Within MACE-MPA-0 (machine-learned potential), SnZnO2 (R-3m) is found to have a volume of 13.2 Å³/atom.

AlSc2InN4 (P-4m2) (+1.5% biaxial strain in the (001) plane) was studied in r2SCAN0, where its computed smallest direct gap equals 3.987 eV.